Task: estimate the HISS result for Cl_i in a-In-Ga-Zn-O (In:Ga:Zn = 3:1:1) (at a site where it rests at charge -1 as a chloride ion, with Cl bonded to In at 2.56 Å, Zn at 2.85 Å, In at 2.93 Å, Fermi level at the conduction band minimum, against ½Cl2) (remark: a learned potential made the glass; not checked against measurements; one site in one model; includes a lasting rearrangement of the glass).
Answer: formation energy (charge -1) -0.96 eV

Task: estimate the optB88-vdW//rev-vdW-DF2 result for adsorbed CH3C on Ir(211) (remark: the same calculation in rev-vdW-DF2 missed its lab check).
Answer: formation energy (against CH4(g) and H2(g)) 0.78 eV

Q: What does DD-PBE0 give for molecular N2 at an interstitial site in a-In-Ga-O (In:Ga atomic ratio 2:1) (at the edge of a void, where it stays intact as N2 at net charge 0, neither N attached to a metal, electron chemical potential at the CBM, N2 gas reservoir) (remark: a learned potential made the glass; not checked against measurements; without dispersion; one site in one model)?
A: The formation energy (charge 0) is 1.23 eV.

Task: estimate the rev-vdW-DF2 result for adsorbed COH on Co(0001) (remark: this method missed its lab check).
Answer: formation energy (against CH4(g), H2O(g) and H2(g)) 1.30 eV